{"formula": "WNCl3", "sg": "P-1", "xc": "DFT-HSE06", "computed electronic band gap of a single layer [eV]": 2.91}
{"formula": "titanium trichloride", "sg": "C2/c", "xc": "DFT-HSE06", "computed electronic band gap of a single layer [eV]": 2.62}